AM05 predicts that Na2TlPO4 [I-42m] (remark: without LO-TO splitting) has a highest Γ-point phonon frequency of 938 cm^-1. r²SCAN-L predicts that VTe2 [P-6m2] (+2% biaxial strain in the (0001) plane) has a largest local spin magnetic moment μ_spin of 1.178 Bohr magnetons. optB86b-vdW predicts that zirconium monoboride [Cmcm, orthorhombic] has an average DOS within approximately ±0.4 eV of the Fermi level of 0.662 states/eV per atom. r²SCAN gives AlW [P4/nmm, tetragonal] a cell volume per atom of 15 Å3/atom. PBEsol gives NbZr₂HfN₄ [Pmmm, orthorhombic] a frequency of the lowest Γ-point optical mode (negative values denote imaginary frequencies) of 112.6 cm^-1. HSE06 predicts that InGa3N4 [P-43m] (remark: doubtful: it includes the strain energy of another functional's geometry) has a GaN–InN mixing energy (F4̄3m endmembers as reference) of 44.83 meV atom⁻¹. PET-OMAD-S (machine-learned potential) gives ZnHgCd₂Se₄ [Amm2, orthorhombic] a frequency of the lowest Γ-point optical mode (negative values denote imaginary frequencies) of 20.96 cm^-1, a lattice thermal conductivity (κxx + κyy + κzz)/3 at room temperature of 1.430 W/mK and a directionally averaged lattice thermal conductivity at room temperature without isotope scattering of 1.442 W/mK. GFN1-xTB (tight binding) gives B1 gallium mononitride ((110) in-plane biaxial strain of +4.5%, no out-of-plane cell relaxation) an energy relative to the unstrained structure of 30.44 meV atom⁻¹ and an avg. in-plane stress (+ = tension) of 9.315 GPa. PBEsol gives Ni₂SrBaSi₂ [P4mm, tetragonal] (at the lattice parameters of BaCaNi₂Si₂) a ρλ product along [001] of 27.30 10⁻¹⁶ Ω m². r²SCAN predicts that hafnium disilicide [Cmcm, orthorhombic] (at the lattice parameters of NbSi₂) has a frequency of the lowest Γ-point optical mode (negative values denote imaginary frequencies) of 132.3 cm^-1. PBEsol predicts that Mn₄ZrMg [F4̄3m, cubic] has a frequency of the lowest Γ-point optical mode (negative values denote imaginary frequencies) of 132.8 cm^-1. r²SCAN gives GaAlP2 [P-4m2] (+4.5% shear strain between [100] and [001]) an energy relative to the unstrained structure of 8.991 meV atom⁻¹ and a shearing stress (τ) of 3.149 GPa. r²SCAN gives AgCu₅Pt₂La₄ [Fmm2, orthorhombic] a ΔHf of -0.5 eV atom⁻¹. PET-OMat-S (machine-learned potential) predicts that PbHgSe₂ [P4̄m2, tetragonal] ((110) in-plane biaxial strain of +3%, no out-of-plane cell relaxation) has an energy relative to the unstrained structure of 13.68 meV atom⁻¹ and an avg. in-plane stress (+ = tension) of 1.913 GPa. r²SCAN+SOC gives In₄RhIr₃ [Im3̄m, cubic] a ΔHf of -0.2 eV atom⁻¹. PET-OMAD-S (machine-learned potential) gives Rb2AuCl [Cmcm] (+1.2% uniaxial strain along [010]) a cell volume per atom of 36 Å3/atom.